First-principles data

Task: estimate the rSCAN result for WMnFe4 (space group P63mc).
Answer: computed band-gap energy 0.00 eV

Task: estimate the rSCAN result for ordered In0.5Al0.5Sb (space group P3m1, trigonal).
Answer: computed band-gap energy 0.80 eV

Task: estimate the HSE06@PBE result for Tl2N2O3S3 (space group Pm, monoclinic).
Answer: computed band-gap energy 1.23 eV

Q: What does DFT-PBE give for CaBe2Ge2-type LaNi2As2?
A: The computed band-gap energy is 0.00 eV.

Q: What does DFT-PBEsol give for ordered In0.5Ga0.5Sb (space group P3m1, trigonal) (at 4.5 GPa)?
A: The computed band-gap energy is 0.00 eV.
In experiments on In0.5Ga0.5Sb (alloy, F-43m) at ambient pressure, the band gap is 0.43 eV.

Task: estimate the DFT (LDA) result for Li4TiO4 (space group Cmcm, orthorhombic) (-0.5% uniaxial strain along [001]).
Answer: computed band-gap energy 4.54 eV

Q: What does PBE+SOC give for ZrTi5N6 (space group C2/m, monoclinic) (+2% biaxial strain in the (001) plane)?
A: The computed band-gap energy is 0.00 eV.

Task: estimate the GW (G₀W₀@PBE) result for 1T-HfS2 (space group P-3m1, trigonal).
Answer: computed band-gap energy 1.84 eV
In experiments on it, the band gap is 1.96 eV (indirect).

Task: estimate the HSE06@PBE result for GeBi2Sb2S7 (space group P-3m1, trigonal).
Answer: computed band-gap energy 0.85 eV

Q: What does vdW-DF2 give for alpha-Sc?
A: The computed band-gap energy is 0.00 eV.
Measurements on it find a band gap of 0 eV (a metal, no gap).

Task: estimate the HSE06@PBE result for SnSi5C6 (space group P3m1, trigonal) (+1.5% biaxial strain in the (10-10) plane, other dimensions held).
Answer: computed band-gap energy 1.67 eV

Q: What does rSCAN give for ScAl2GaO6 (space group R3, rhombohedral)?
A: The computed band-gap energy is 5.21 eV.